DFT results

* gas-phase PF3⁺ formation via e⁻ + Ir(PF3)2 → Ir(PF3) + PF3⁺ + 2e⁻: r²SCAN-D4//ωB97X-D3(BJ) (remark: not checked against measurements) thermodynamic threshold (T = 0 K) 12.80 eV